Compound & Space group & System & Functional & Result \\
\hline
C$_5$H$_{10}$CdN$_4$O$_4$S$_2$ & P2$_1$2$_1$2$_1$, No. 19 & P = 2 GPa & r²SCAN+D3(BJ) & longest C bond length in the first coordination shell 1.325 angstrom; volumetric change -7.599 % \\
Si$_5$Ge$_6$C & Pm, No. 6 & P = 6 GPa & DFT-r2SCAN & longest C bond length in the first coordination shell 2.175 angstrom; volumetric change -5.724 % \\
C$_{26}$H$_{18}$N$_4$Ni & Cmc2$_1$, No. 36 & P = 6 GPa & r²SCAN+rVV10 & longest C bond length in the first coordination shell 1.424 angstrom; volumetric change -17.43 % \\
CF3I & Cmce & - & r²SCAN+D3(BJ) & longest C bond length in the first coordination shell 1.330 angstrom \\
Hf$_5$ZrC$_2$P$_2$ & Amm2, No. 38 & - & DFT-r2SCAN & longest C bond length in the first coordination shell 2.298 angstrom \\
C8H6Se2 & P21/c & at 1.5 GPa & r²SCAN+D3(BJ) & longest C bond length in the first coordination shell 1.428 angstrom; volumetric change -9.052 % \\
C$_{27}$H$_{22}$N$_2$O & P$\bar{1}$, No. 2 & - & rVV10 & longest C bond length in the first coordination shell 1.531 angstrom \\
Ti$_2$Ta$_2$Nb$_2$C$_3$ & C2/m, No. 12 & [100] axis strained uniaxially by +0.75% & DFT-r2SCAN & longest C bond length in the first coordination shell 2.206 angstrom; ⟨ε$_⊥$⟩ -0.295 % \\
C18H12 & C2/c & at 1.5 GPa & HSE06+D3 & longest C bond length in the first coordination shell 1.440 angstrom; volumetric change -9.092 % \\
Zr$_5$NbC$_5$ & C2/m, No. 12 & [001] axis strained uniaxially by +0.75% & DFT-r2SCAN & longest C bond length in the first coordination shell 2.376 angstrom; ⟨ε$_⊥$⟩ -0.157 % \\
C$_3$S$_8$ & P$\bar{1}$, No. 2 & P = 1.5 GPa & r²SCAN+D3(BJ) & longest C bond length in the first coordination shell 1.728 angstrom; volumetric change -8.397 % \\
Si2C3 & Imma & - & r²SCAN+D3(BJ) & longest C bond length in the first coordination shell 1.521 angstrom \\
orthorhombic AgCNS & - & - & DFT-r2SCAN & longest C bond length in the first coordination shell 1.172 angstrom \\
C$_2$H$_6$N$_{10}$S$_2$ & P$\bar{1}$, No. 2 & -0.5% (001) biaxial strain & HSE06+D3 & longest C bond length in the first coordination shell 1.445 angstrom; ε$_{zz}$ (z normal to the (001) plane) 0.232 % \\
tetrafluoroethene (C$_2$F$_4$) & P2$_1$/c, No. 14 & P = 6 GPa & HSE06+D3 & longest C bond length in the first coordination shell 1.313 angstrom; volumetric change -22.33 % \\
C$_4$H$_6$Cl$_{10}$Ge$_4$ & P$\bar{1}$, No. 2 & [010] axis strained uniaxially by -1% & HSE06+D3 & longest C bond length in the first coordination shell 1.097 angstrom; ⟨ε$_⊥$⟩ -0.054 % \\
C$_7$H$_9$NO$_2$S & P1, No. 1 & -0.75% (100) biaxial strain & r²SCAN+D3(BJ) & longest C bond length in the first coordination shell 1.495 angstrom; ε$_{zz}$ (z normal to the (100) plane) 0.718 % \\
C6H8I4Hg2N2 & P-1 & at 2 GPa & r²SCAN+D3(BJ) & longest C bond length in the first coordination shell 1.479 angstrom; volumetric change -12.12 % \\
C$_5$H$_3$I$_2$N & Fmm2, No. 42 & [100] axis strained uniaxially by +0.75% & HSE06+D3 & longest C bond length in the first coordination shell 1.386 angstrom; ⟨ε$_⊥$⟩ -0.064 % \\
Sc$_2$TaC$_2$ & C2/c, No. 15 & -3% (001) biaxial strain & DFT-r2SCAN & longest C bond length in the first coordination shell 2.329 angstrom; ε$_{zz}$ (z normal to the (001) plane) 1.290 % \\
C$_{40}$H$_{24}$S$_2$ & P$\bar{1}$, No. 2 & P = 2 GPa & rVV10 & longest C bond length in the first coordination shell 1.487 angstrom; volumetric change -9.530 % \\
CH$_3$N$_3$O$_2$S & P$\bar{1}$, No. 2 & [001] axis strained uniaxially by +2% & HSE06+D3 & longest C bond length in the first coordination shell 1.090 angstrom; ⟨ε$_⊥$⟩ -1.056 % \\
Ta2Nb2C5 & Cm & +2.4% biaxial strain in the (001) plane & DFT-r2SCAN & longest C bond length in the first coordination shell 2.369 angstrom; ε$_{zz}$ (z normal to the (001) plane) -1.524 % \\
Sc$_2$Mn$_4$SiGeC$_2$ & Amm2, No. 38 & - & DFT-r2SCAN & longest C bond length in the first coordination shell 1.801 angstrom \\
C$_6$H$_2$B$_2$Cl$_2$O$_4$ & P$\bar{1}$, No. 2 & P = 4 GPa & HSE06+D3 & longest C bond length in the first coordination shell 1.388 angstrom; volumetric change -19.25 % \\
C$_2$H$_{10}$BN & P2$_1$/c, No. 14 & P = 3 GPa & HSE06+D3 & longest C bond length in the first coordination shell 1.087 angstrom; volumetric change -16.24 % \\
Hf$_3$NbCN$_2$ & Imm2, No. 44 & [001] axis strained uniaxially by -0.5% & DFT-r2SCAN & longest C bond length in the first coordination shell 2.280 angstrom; ⟨ε$_⊥$⟩ 0.113 % \\
C$_{13}$H$_{16}$Ru & P2$_1$2$_1$2$_1$, No. 19 & - & HSE06+D3 & longest C bond length in the first coordination shell 1.493 angstrom \\
C$_2$N$_2$Te$_2$ & P2$_1$2$_1$2$_1$, No. 19 & P = 4 GPa & HSE06+D3 & longest C bond length in the first coordination shell 1.159 angstrom; volumetric change -20.18 % \\
Sr2SiCN4 & C2/m & -2.4% biaxial strain in the (001) plane & DFT-PBEsol & longest C bond length in the first coordination shell 1.240 angstrom; ε$_{zz}$ (z normal to the (001) plane) 6.056 % \\
C$_{13}$H$_9$NSe & P2$_1$2$_1$2$_1$, No. 19 & P = 1 GPa & r²SCAN+D3(BJ) & longest C bond length in the first coordination shell 1.447 angstrom; volumetric change -6.794 % \\
WMoC & Pca2$_1$, No. 29 & [001] axis strained uniaxially by -1.6% & DFT-r2SCAN & longest C bond length in the first coordination shell 2.130 angstrom; ⟨ε$_⊥$⟩ 0.486 % \\